Calculated properties

gaseous BeO, name: beryllium monoxide by ωB97X-D3(BJ) => Be-O distance 1.325 Å